{"compound": "4H-CSi", "system": "point defect Pt_Si, hexagonal Si site, spin moment 3 μB in charge state -1 and 2 μB in charge state -2", "method": "r2SCAN", "remark": "this method missed its lab check", "(−1/−2) defect level above the top of the valence band [eV]": 2.32, "(−1/−2) defect level below the bottom of the conduction band [eV]": 0.29}
{"compound": "rhombohedral YOF", "space_group": "R-3m", "system": "Si on F's site", "method": "HSE06", "remark": "a charge may not be stable; the carriers may be the host's own; the host's gap may be too narrow", "(−3/−4) defect level above the top of the valence band [eV]": 6.37, "(−3/−4) defect level below the bottom of the conduction band [eV]": 0.26}
{"compound": "β-Si3N4", "space_group": "P63/m", "system": "Cd on Si's site, net spin 2 μB at charge 0 and 1 μB at charge -1", "method": "DD-r²SCAN", "remark": "the spin is unsure", "(0/−1) defect level above the top of the valence band [eV]": 1.26, "(0/−1) defect level below the bottom of the conduction band [eV]": 5.70}
{"compound": "free-standing 1T-PtSe2 monolayer with Fe at the Pt site", "method": "r²SCAN+rVV10", "remark": "such values missed their lab check", "(+1/0) defect level above the top of the valence band [eV]": -0.10, "(+1/0) defect level below the bottom of the conduction band [eV]": 1.67, "defect level ε(+1/0) with respect to the vacuum level [eV]": -6.05, "(0/−1) defect level above the top of the valence band [eV]": 1.26, "(0/−1) defect level below the bottom of the conduction band [eV]": 0.32, "defect level ε(0/-1) with respect to the vacuum level [eV]": -4.69}
{"compound": "ordered Sc0.125Al0.875N", "space_group": "#8", "system": "point defect P_N, chemically ordered alloy, 2a site, 4 Al neighbors, mean bond length 1.94 Å", "method": "DD-RSH-CAM", "remark": "an unsure finite-size correction", "(+6/+2) defect level above the top of the valence band [eV]": 1.23, "(+6/+2) defect level below the bottom of the conduction band [eV]": 4.79}
{"compound": "C", "space_group": "Fd-3m", "system": "Ga on C's site, net spin 2 μB at charge +1 and 1 μB at charge 0", "method": "HISS", "remark": "this method missed its lab check", "(+1/0) defect level above the top of the valence band [eV]": 0.20, "(+1/0) defect level below the bottom of the conduction band [eV]": 5.82}
{"compound": "ordered Hf0.5Zr0.5O2", "space_group": "#2", "system": "point defect Y_Hf, alloy with ordered site occupancies", "method": "HSE06", "remark": "the host's gap may be too narrow; not checked against measurements", "(+1/−1) defect level above the top of the valence band [eV]": 0.86, "(+1/−1) defect level below the bottom of the conduction band [eV]": 4.59}
{"compound": "2H-MoTe2", "system": "point defect B_Te", "method": "G₀W₀@r²SCAN + r²SCAN+rVV10 relaxation energies", "remark": "not converged with the cell's size; not checked against measurements", "(0/−1) defect level above the top of the valence band [eV]": 0.32}
{"compound": "GaInO4Zn", "space_group": "#160", "system": "point defect Be_Zn", "method": "DD-RSH-CAM", "remark": "a charge may not be stable; the host's gap may be too wide", "(+4/+3) defect level above the top of the valence band [eV]": 0.08, "(+4/+3) defect level below the bottom of the conduction band [eV]": 4.38}
{"compound": "an extra Ag atom in amorphous Na2Si2O5", "system": "mean over cells' lowest sites", "method": "r²SCAN+rVV10 on r²SCAN geometries", "remark": "not checked against measurements; a learned potential made the glass", "(+1/0) defect level above the top of the valence band [eV]": 3.09, "(0/−1) defect level above the top of the valence band [eV]": 3.32}
{"compound": "sinoite (N2OSi2)", "system": "point defect Au_Si", "method": "G₀W₀@r²SCAN + r²SCAN relaxation energies", "remark": "spin-orbit coupling matters here, and is left out; less sure for a partly filled d or f shell; the host's gap may be too narrow; not converged with the cell's size; not checked against measurements", "(−1/−2) defect level above the top of the valence band [eV]": 3.68}
{"compound": "Zn on Sn's site in free-standing monolayer SnS (puckered)", "method": "r²SCAN+rVV10", "remark": "such values missed their lab check", "(0/−2) defect level above the top of the valence band [eV]": 1.96, "(0/−2) defect level below the bottom of the conduction band [eV]": -0.09, "defect level ε(0/-2) with respect to the vacuum level [eV]": -2.99}
{"compound": "monoclinic gallium oxide", "system": "Tc atom occupying a Ga lattice site, 4-fold O-coordinated Ga site, mean distance 1.84 Å, total magnetic moment 1 μB for q = +3 and 2 μB for q = +2, metastable configuration for q = +2", "method": "HSE06", "(+3/+2) defect level above the top of the valence band [eV]": 1.03, "(+3/+2) defect level below the bottom of the conduction band [eV]": 3.17}
{"compound": "an extra Cu atom in amorphous AlN", "system": "mean over cells' lowest sites", "method": "r2SCAN", "remark": "not checked against measurements; a learned potential made the glass; a charge between them is left out, as it didn't stay on the guest", "(+1/−1) defect level above the top of the valence band [eV]": 1.97}
{"compound": "α-quartz SiO2", "space_group": "P3221", "system": "Cu on Si's site, net spin 3 μB at charge 0 and 2 μB at charge -1", "method": "HISS", "remark": "this method missed its lab check", "(0/−1) defect level above the top of the valence band [eV]": 2.26, "(0/−1) defect level below the bottom of the conduction band [eV]": 6.71}
{"compound": "cubic BN", "system": "point defect Mg_B", "method": "HSE06", "remark": "the host's gap may be too narrow; not checked against measurements", "(0/−1) defect level above the top of the valence band [eV]": 0.82, "(0/−1) defect level below the bottom of the conduction band [eV]": 4.97}
{"compound": "wurtzite CdS", "system": "point defect O_S", "method": "DD-RSH-CAM", "remark": "a charge may not be stable", "(+2/0) defect level above the top of the valence band [eV]": 0.24, "(+2/0) defect level below the bottom of the conduction band [eV]": 2.57}
{"compound": "excess Au atom in non-crystalline As2Se3", "system": "ensemble mean over amorphous models, lowest-energy site in each", "method": "PBEsol on r²SCAN geometries", "remark": "not checked against measurements; a learned potential made the glass; the guest binds to a flaw of the glass in some cells; a charge between them is left out, as it didn't stay on the guest; inside a band", "(+3/+1) defect level above the top of the valence band [eV]": -0.20}
{"compound": "m-HfO2", "system": "point defect Mo_i, spin state with total moment 0 μB for defect charge 0 and 1 μB for defect charge -1, metastable form of the defect at charge 0", "method": "HSE06", "(0/−1) defect level above the top of the valence band [eV]": 4.83, "(0/−1) defect level below the bottom of the conduction band [eV]": 0.89}
{"compound": "YAG (Y3Al5O12)", "space_group": "Ia-3d", "system": "La on Al's site, on the 16a site with 6 O neighbours at a mean 1.92 Å", "method": "HSE06", "remark": "less sure for a partly filled d or f shell; a charge may not be stable; the carriers may be the host's own; the host's gap may be too narrow", "(+2/+1) defect level above the top of the valence band [eV]": 0.24, "(+2/+1) defect level below the bottom of the conduction band [eV]": 6.05}
{"compound": "excess Mg atom in non-crystalline Al2SiO5", "system": "ensemble mean over amorphous models, lowest-energy site in each", "method": "HSE06 on r²SCAN geometries", "remark": "not checked against measurements; a learned potential made the glass; a charge between them is left out, as it didn't stay on the guest", "(+2/0) defect level above the top of the valence band [eV]": 4.17}
{"compound": "ferroelectric LiNbO3", "space_group": "R3c", "system": "Na on Nb's site", "method": "DD-RSH-CAM", "remark": "not converged with the cell's size; the carriers may be the host's own; a charge may not be stable", "(+4/+3) defect level above the top of the valence band [eV]": 1.80, "(+4/+3) defect level below the bottom of the conduction band [eV]": 4.50}
{"compound": "Bi_Mo in free-standing monolayer 2H-MoS2", "method": "HSE06", "remark": "such values missed their lab check", "(−1/−2) defect level above the top of the valence band [eV]": 2.47, "(−1/−2) defect level below the bottom of the conduction band [eV]": -0.25, "defect level ε(-1/-2) with respect to the vacuum level [eV]": -3.91}
{"compound": "nitrogen-on-oxygen substitutional defect in amorphous indium-gallium-zinc oxide (In:Ga:Zn molar ratio of 5:1:3)", "system": "O site originally coordinated by Zn (2.10 Å) and three In (2.10, 2.12 and 2.33 Å)", "method": "r2SCAN", "remark": "a learned potential made the glass; not checked against measurements, and a related check on crystals missed; one site in one model", "(+1/−1) defect level above the top of the valence band [eV]": 0.41}
{"compound": "freestanding 2H-phase WSe2 monolayer with one W atom replaced by Nb under 2% in-plane biaxial tension", "method": "dielectric-dependent range-separated hybrid r²SCAN", "remark": "such values missed their lab check", "(0/−1) defect level above the top of the valence band [eV]": 0.81, "(0/−1) defect level below the bottom of the conduction band [eV]": 1.47, "defect level ε(0/-1) with respect to the vacuum level [eV]": -5.03}
{"compound": "Si-I", "system": "Sn_Si-Pt_Si, net magnetization 0 μB (q = +2), 1 μB (q = +1)", "method": "r2SCAN", "remark": "one charge would lose its carrier to a band; this method missed its lab check", "(+2/+1) defect level above the top of the valence band [eV]": -0.06, "(+2/+1) defect level below the bottom of the conduction band [eV]": 0.84}
{"compound": "wurtzite AlN", "system": "point defect N_Al, spin state with total moment 0 μB for defect charge 0 and 1 μB for defect charge -1, metastable form of the defect at charge 0", "method": "r2SCAN", "remark": "this method missed its lab check", "(0/−1) defect level above the top of the valence band [eV]": 1.98, "(0/−1) defect level below the bottom of the conduction band [eV]": 2.93}
{"compound": "MgO", "space_group": "Fm-3m", "system": "Ti on Mg's site, in its lowest form at each charge", "method": "DD-r²SCAN", "remark": "not checked against measurements", "(+2/+1) defect level above the top of the valence band [eV]": 3.83, "pressure coefficient of the (+2/+1) transition level relative to the valence band maximum [meV/GPa]": -3, "pressure dependence of the (+2/+1) level depth below EC, d(EC − ET)/dP [meV/GPa]": 68}
{"compound": "O2Zr", "space_group": "#137", "system": "point defect Co_i", "method": "DD-RSH-CAM", "remark": "a lower state may be missing; less sure for a partly filled d or f shell; an unsure finite-size correction; a charge may not be stable; the carriers may be the host's own; this method missed its lab check", "(+7/+6) defect level above the top of the valence band [eV]": 1.31, "(+7/+6) defect level below the bottom of the conduction band [eV]": 5.35}
{"compound": "Dy2O3", "space_group": "Ia-3", "system": "interstitial W", "method": "G₀W₀@r²SCAN + r²SCAN relaxation energies", "remark": "a lower state may be missing; spin-orbit coupling matters here, and is left out; less sure for a partly filled d or f shell; an unsure finite-size correction; the host's gap may be too narrow; not converged with the cell's size; not checked against measurements", "(+6/+5) defect level above the top of the valence band [eV]": 1.62}
{"compound": "Se vacancy in freestanding monolayer GaSe", "method": "HSE06", "remark": "such values missed their lab check", "(−1/−2) defect level above the top of the valence band [eV]": 2.86, "(−1/−2) defect level below the bottom of the conduction band [eV]": -0.01, "defect level ε(-1/-2) with respect to the vacuum level [eV]": -3.45}
{"compound": "Mo on Se's site beside a vacancy of Se across the layer in free-standing monolayer 2H-MoSe2", "method": "rev-vdW-DF2", "remark": "such values missed their lab check", "(+1/0) defect level above the top of the valence band [eV]": 0.13, "(+1/0) defect level below the bottom of the conduction band [eV]": 1.37, "defect level ε(+1/0) with respect to the vacuum level [eV]": -5.41, "(0/−1) defect level above the top of the valence band [eV]": 1.37, "(0/−1) defect level below the bottom of the conduction band [eV]": 0.12, "defect level ε(0/-1) with respect to the vacuum level [eV]": -4.16}